HSE06 gives B replacing Mg complexed with B replacing Mg in periclase (MgO) (charge -1, spin 1/2, about C2v symmetry, nucleus: Mg with 6 O at 2.03 to 2.18 Å, 2.67 Å from the atom with the most spin, mean of 4 alike) a C_Q(²⁵Mg) of 5.73 MHz, an asymmetry parameter of the electric-field-gradient (EFG) tensor of 0.05 and a net spin within the atom's Voronoi cell of 0.003 electrons.

PBEsol on HSE06 geometries gives Mg replacing Si complexed with B replacing Si in beta-Si3N4 (charge 0, spin 1/2, about C1 symmetry, nucleus: Mg with 4 N at 1.90 to 2.06 Å, part of the defect, 2.06 Å from the atom with the most spin) a C_Q(²⁵Mg) of 16.3 MHz and a net spin within the atom's Voronoi cell of 0.004 electrons.

r2SCAN on HSE06 geometries gives Zn replacing Ga complexed with Mg replacing Ga in wurtzite GaN (charge 0, spin 1, about Cs symmetry, nucleus: Mg with 4 N at 2.02 to 2.09 Å, part of the defect, 2.09 Å from the atom with the most spin) (remark: probably depends on the cell's size) a C_Q(²⁵Mg) of 6.84 MHz and a net spin within the atom's Voronoi cell of 0.011 electrons.